Calculated properties

compound, space group, case, functional, defect formation enthalpy ΔHf [eV]
Ca2Au4AgAl3, P-4m2, "neutral V_Ca center, 30-atom cell, chemical potentials of the pure elements", r2SCAN+rVV10, 3.4